FeAuAl3 (P3m1) by r²SCAN -> net magnetization 0.28 μB per atom
Zn4AlSbTe4 (I-4) by r²SCAN -> net magnetization 0.00 μB per atom
tetragonal BiEuSe2F (P4/nmm) by r²SCAN -> net magnetization 1.36 μB per atom
Th2N2Te (P-3m1) by r²SCAN -> net magnetization 0.00 μB per atom